When AlScN₂ in R3m, rhombohedral (+1.5% biaxial strain in the (10-10) plane) is calculated with WC (remark: doubtful), the hole conductivity effective mass (directional harmonic mean) is 2.181 m_0.
We ran LAK on Ruddlesden–Popper Ti₂Sr₃O₇ (-2.4% uniaxial strain along [110]) and found that its hole conductivity effective mass (directional harmonic mean) is 1.463 m_0.
When KCO2 in Pbam (+1.5% shear strain between [010] and [001]) is calculated with revPBE (remark: doubtful), the hole conductivity effective mass (directional harmonic mean) is 3.219 m_0.
When GeSi₃O₈ in C2, monoclinic (-0.5% biaxial strain in the (001) plane) is calculated with PBEsol, the hole conductivity effective mass (directional harmonic mean) is 2.332 m_0.
We ran LDA on SnGeSe2 in P21/m and found that its hole conductivity effective mass (directional harmonic mean) is 0.241 m_0.
When ZnMgO₂ in Pmc2₁, orthorhombic (+0.8% uniaxial strain along [100]) is calculated with r2SCAN (remark: doubtful), the hole conductivity effective mass (directional harmonic mean) is 1.158 m_0.
When Ge₄SSe₃ in Pm, monoclinic (+2% biaxial strain in the (001) plane, other dimensions held) is calculated with rev-vdW-DF2, the hole conductivity effective mass (directional harmonic mean) is 0.548 m_0, the E(ε) − E(0) is 4.996 meV/atom and the mean in-plane stress σ_∥ (positive = tensile) is 1.763 GPa.
When ZrHfO₄ in Pc, monoclinic (+2% biaxial strain in the (010) plane) is calculated with PBE, the hole conductivity effective mass (directional harmonic mean) is 1.788 m_0.